Simulation summary

Compound  Space group  Method  Remark  Energy of mixing ΔE_mix (reference states: CuBSSe and CuBSTe, both in space group I212121) [meV/atom]
Cu2B2S2TeSe  C2, monoclinic  r2SCAN+D3(BJ)  doubtful: it includes the strain energy of another functional's geometry  9.558